When Ag₂Fe₃HfAs₄ in P2₁/c is calculated with r2SCAN+rVV10, the calculated E_g is 0.0 eV. We ran r2SCANh on Cu₃Na₂O₄ in Pnma and found that its calculated E_g is 0.0 eV. We ran r2SCAN+rVV10 on CuPt₄Sb₃ in P6/mmm and found that its calculated E_g is 0.0 eV. When AlLiO₂ in I4̄2d is calculated with hybrid DFT (HSE06), the calculated E_g is 7.0 eV. When Co₂GeAs in P6̄m2 is calculated with DFT (r2SCAN), the calculated E_g is 0.0 eV. When InSbSiSe5 in P21/c is calculated with r2SCAN+rVV10, the calculated E_g is 0.6 eV. Experimentally, MgSiO3 (enstatite, Pbca) has a band gap of 8.8 eV (300 K, normal-incidence specular reflectance). When bridgmanite (MgSiO₃) in Pnma is calculated with DD-r2SCANH, the calculated E_g is 10.0 eV. When MoV₂O₈ in P1̄ is calculated with hybrid DFT (HSE06), the calculated E_g is 3.0 eV.